Calculations on CrTeBr (space group P3m1, No. 156) with r²SCAN+rVV10 yield a density of 5.40 g/cm³, an energy above competing phases of -8 meV/atom and a cohesive energy of 3.32 eV/atom.